Simulation summary

Q: What does PBEsol give for tetragonal NaFe2Sb2 (sodium iron antimonide) in I4/mmm?
A: The lattice constant a is 3.469 Å, the lattice constant c is 17.04 Å, the density is 6.127 g/cm³, the mean distance to the nearest neighbour is 2.697 Å and the shortest distance between two atoms is 2.453 Å.